compound, space group, case, theory, density of states within about 0.4 eV of the Fermi energy [states/eV per atom]
Zr4AlC3, P63/mmc, "neutral C vacancy (site 1 of 2), 48-atom cell", r2SCAN meta-GGA, 0.286